DFT results

r2SCAN shifted to the HSE06 gap predicts that monoclinic barium disilicate has a refractive index at 589 nm (along b) of 1.60, a refractive index at 589 nm (nearly perpendicular to the bc plane) of 1.61 and a refractive index at 589 nm (at 3° from c) of 1.63. When BaSi2O5 (sanbornite (β, orthorhombic), Pnma) is measured, the refractive index is 1.617 (at 589 nm, single value for biaxial crystal).